Task: estimate the r²SCAN with half a core hole result for an O atom (neighbours Ga at 1.85 Å (which has 4 O), In at 2.15 Å (6 O), In at 2.37 Å (4 O), In at 2.44 Å (4 O); 3.06 Å from the defect) at an O vacancy (charge 0; the missing O was bonded to 2 In and 1 Zn; nearest metals In at 1.7 Å, In at 2.0 Å, Zn at 2.6 Å, Ga at 3.4 Å and Ga at 3.7 Å) in amorphous InGaZnO4 (a-InGaZnO4) (1 eV line broadening, absolute energy scale set by the measured peak of ZnO) (remark: not checked against measurements; a learned potential made the glass).
Answer: O K-edge XAS peak cross-section (1st of 4 peaks) 0.86 Mb, O K-edge XANES peak height (absolute cross section, 2nd of 4 peaks) 1.06 Mb, O K-edge XAS peak height (absolute cross section, 3rd of 4 peaks) 0.92 Mb and O K-edge absorption cross section at the 4th of 4 peaks 0.41 Mb